Calculated properties

formula  space group  functional  alloy formation enthalpy from the P21/m parent compounds In2TiSe3 and In2HfSe3 [meV atom⁻¹]
ordered In2Hf0.5Ti0.5Se3  Pm  rev-vdW-DF2  2.692